With DFT (LDA), we obtain for VMnB2 [Amm2, no. 38] a magnetic moment of 0.38 μB/atom.
Calculations on a (100) film of TiNbO4 (about 13 Å thick ({110} on the underlying tetragonal axes), with Se for the outermost O) with DFT-r2SCAN yield a magnetic moment of 0.09 μB/atom.
With DFT-PBEsol, we obtain for a (100)-oriented surface of PdNi4 [C2/m, no. 12] (10.8-Å-thick slab) a magnetic moment of 0.61 μB/atom.
Calculations on a (110) slab of CoGa (roughly 12 Å in thickness, outermost Ga sites occupied by Hf) with DFT-PBEsol yield a magnetic moment of 0.00 μB/atom.
Calculations on AgCrTe2 [R3m, no. 160] with DFT-r2SCAN yield a magnetic moment of 0.75 μB/atom.
Calculations on a (100) slab of MgFeF4 (~10 Å slab cut parallel to {110} of the tetragonal parent structure, with H occupying the outermost F sites) with DFT-PBEsol yield a magnetic moment of 0.67 μB/atom.
Calculations on a sheet of NaTiWO4 [P3m1] (2 layers) with r2SCAN+D3(BJ) yield a magnetic moment of 0.10 μB/atom.
With PBEsol+U, we obtain for rutile MnF2 (remark: not the ground state) a magnetic moment of 1.67 μB/atom.
With RPBE, we obtain for a two-dimensional (2D) nanosheet of Ta2V2TeSe7 a magnetic moment of 0.24 μB/atom.
Calculations on the (010) surface of MnRuP2 [Pmc21] (18.3 Å film) with DFT-PBE yield a magnetic moment of 0.14 μB/atom.
Calculations on FeCo3B2 [Fmm2, no. 42] with DFT-PBE yield a magnetic moment of 0.91 μB/atom.
With DFT-r2SCAN, we obtain for the (10-10) surface of CoPd [P-3m1] (4.5 Å film) a magnetic moment of 1.17 μB/atom.